Simulation summary

Crystal; Symmetry; Theory; Remark; ΔE_f [eV per atom]; measured
Sc2V3O8; C2/m; r2SCAN meta-GGA; -; -3.2; -
NbFeGe; Pnma, No. 62; HSE06 hybrid DFT; doubtful: it includes the strain energy of another functional's geometry; 0.0; -
RbMnCl3; P4/mbm, No. 127; PET-OMat-S (machine-learned potential); not the ground state; -1.6; RbMnCl3 (hexagonal, hexagonal BaTiO3 type, P63/mmc): formation enthalpy -224.7 kcal/mol (298 K, solution calorimetry)
V3Cr2Ru; P4/mmm, No. 123; HSE06 hybrid DFT; doubtful: it includes the strain energy of another functional's geometry; 0.0; -
LaRhBN; P4/nmm, No. 129; DFT (PBEsol); -; -1.2; -
AgAl; P4/mmm, No. 123; HSE06 hybrid DFT; doubtful: it includes the strain energy of another functional's geometry; 0.0; -
Sr2Pd4InGa; C2/c, No. 15; PET-OMat-S (machine-learned potential); -; -0.7; -
NaLiNb2Se4; P-3m1, No. 164; SOGGA; doubtful: it includes the strain energy of another functional's geometry; -1.1; -
Co3PdNi4; R3m, No. 160; DFT-LDA; doubtful: it includes the strain energy of another functional's geometry; 0.1; -
MgFeIr2; Fm-3m, No. 225; DFT (PBEsol); -; -0.1; -
alpha-quartz GeO2; -; r2SCAN meta-GGA; -; -1.8; formation enthalpy -132.58 kcal/mol (hexagonal, 298 K, fluorine bomb calorimetry)
In3GaAl4N6P2; Cm, No. 8; r2SCAN meta-GGA; -; -0.6; -